We ran r²SCAN on the Nb–S complex (Nb(Hf)–S(O)) in monoclinic hafnium(IV) oxide (charge state +1, at the O site coordinated by 3 Hf at 2.04–2.14 Å) (remark: such values missed their lab check) and found that its oxygen 1s initial-state chemical shift in binding energy, referenced to the perfect lattice and averaged over the 2 atoms in the lower-valued of 2 distinct sets lying 3.4 Å from the centre of the defect is 0.12 eV, its initial-state O 1s core-level binding energy shift relative to the pristine crystal for an atom 3.4 Å from the defect center (higher value of 2 inequivalent site types at that distance) is 0.21 eV, its initial-state O 1s core-level binding-energy shift relative to the perfect crystal (single atom 3.8 Å from the defect center, lower value of the 2 inequivalent sites at that distance) is 0.06 eV, its initial-state O 1s core-level binding energy shift relative to the pristine crystal for an atom 3.8 Å from the defect center (higher value of 2 inequivalent site types at that distance) is 0.22 eV and its initial-state O 1s BE shift vs. pristine bulk (one atom, 4.9 Å from defect center) is 0.33 eV.
We ran r²SCAN on the F–Ga complex (F(O)–Ga(Zr)) in monoclinic zirconium(IV) oxide (P21/c) (charge state 0, at the O site coordinated by 3 Zr at 2.05–2.16 Å) (remark: such values missed their lab check) and found that its initial-state O 1s BE shift vs. pristine bulk (one atom, 5.2 Å from defect center) is 0.15 eV and its initial-state O 1s BE shift vs. pristine bulk (one atom, 5.3 Å from defect center) is -0.14 eV.
When the Mg–Y complex (Mg(Hf)–Y(Hf)) in ordered Hf0.5Zr0.5O2 (Pc) (-1 charge state, polar o-phase, Hf and Zr ordered on alternate (001) planes) is calculated with r²SCAN (remark: such values missed their lab check), the initial-state O 1s core-level binding energy shift relative to the pristine crystal for an atom 3.9 Å from the defect center (higher value of 2 inequivalent site types at that distance) is -0.27 eV and the initial-state O 1s BE shift vs. pristine bulk (one atom, 4.1 Å from defect center) is -0.26 eV.